Simulation summary

Q: What does SevenNet-0+D3(BJ) (machine-learned potential) give for TiAs2O6Cl2 [P-3] (remark: without LO-TO splitting)?
A: The top zone-centre optical mode is 865 1/cm.

Task: estimate the HSE06 result for In4SnSb (indium tin antimonide) [P4mm].
Answer: mean atomic volume 27.9 A^3/atom